N12-SX predicts that SiGe (Pmma) (at 2 GPa) has a calculated energy band gap of 1.0 eV. In the lab, Si0.5Ge0.5 (alloy, amorphous) shows an optical gap of 1.45 eV (film, hydrogenated a-Si,Ge:H, about 50 at.% Ge, glow discharge, Tauc plot).

PET-MAD-S 1.6 (machine-learned potential) gives Ga2SeTe2 (Imm2) a volume per atom of 30 Å3/atom.

r2SCAN gives Au2CdI4 (P-42m) (on the lattice of Ag2CdI4) (remark: without LO-TO splitting) a top zone-centre optical mode of 136 cm^-1.

r2SCAN gives Be (P63/mmc) (+5.4% shear strain between [0001] and [11-20]) a nearest-neighbor distance averaged over all atoms of 2.162 Å, a d_min(Be–first shell) of 2.162 Å and a maximum first-shell Be–neighbour separation r_max of 2.267 Å.

vdW-DF predicts that Mg3RhAg2 (P4/mmm) has an enthalpy of formation of -0.4 eV/atom.

QSGW gives Ca3Al2As4 (C2/c) a calculated energy band gap of 2.0 eV.

PBEsol gives Ti6Ga2C (P4/mmm) a density of states N(E) averaged over approximately EF ± 0.2 eV of 1.019 states/eV per atom, an isotropic shear modulus μ (Hill approximation) of 81.80 GPa, a VRH Young's modulus of 205.9 GPa, an elastic stiffness c11 of 269.2 GPa, an elastic stiffness c12 of 82.16 GPa and an elastic stiffness c13 of 96.03 GPa.

r²SCAN+SOC gives Ba2SrCdS4 (P2/m) an electron effective mass m* of 0.27 m_e.

HSE06 predicts that CdGaAsO (R3m) has an enthalpy of formation of -0.8 eV/atom.

HSEsol gives ZnNi2In (Pmm2) (on the lattice of ZnPt2In) a lowest optical phonon frequency at Γ (imaginary shown as negative) of 42.03 cm^-1.

r2SCAN predicts that Ti8PbGe3 (Imm2) has an average nearest-neighbor distance around Pb (CN = 11) of 2.894 Å.

PBEsol gives Eu4STe3 (C2/m) an average nearest-neighbor distance at the 6-coordinate Eu site of 3.116 Å.